Calculated properties

Within r²SCAN on r²SCAN+rVV10 geometries, a C atom (bonded to 3 H and O; one of 4 alike) of intact adsorbed Hf(OMe)4 on dried amorphous SiO2 surface with strained, exposed Si and a free OH density of 1.4 nm⁻² (surface coverage 0.69 nm⁻²) (remark: one small patch, and a learned potential made the glass; the surface is metastable, as it has a lower form; at best metastable, as a reacted form is lower) is found to have a ground-state q_Bader(C) of 0.60 e, a Bader charge of C with the core hole (hole charge included) of -0.53 e, a Bader electrons gained by the adsorbate upon core-hole creation (overestimates the charge transfer) of 0.10 and a spread of initial-state C 1s binding-energy shifts over like sites (maximum minus minimum) of 0.50 eV.